Q: What does DFT (r2SCAN) give for C3 Hf1 N1 Zr3 (space group R3m) (+1.6% isotropic strain within the (0001) plane)?
A: The density of states within about 0.2 eV of the Fermi level is 0.148 states/eV per atom, the energy relative to the unstrained cell is 10.51 meV/atom and the mean in-plane stress, positive in tension is 8.292 GPa.

Task: estimate the PW91 result for Ni1 Pd1 Pt1 Ru1 (space group Pmmm) (sheared by +3% between the [001] and [010] axes).
Answer: density of states within about 0.2 eV of the Fermi level 1.639 states/eV per atom, energy relative to the unstrained cell 4.736 meV/atom and shear stress 3.619 GPa

Task: estimate the r2SCAN+D4 result for 6R-calcium disilicide (space group R-3m).
Answer: density of states within about 0.2 eV of the Fermi level 0.147 states/eV per atom

Q: What does DFT (LDA) give for Ca1 S4 Sn2 Zn1 (space group P4mm) (under an applied pressure of 2 GPa)?
A: The density of states within about 0.2 eV of the Fermi level is 0.191 states/eV per atom.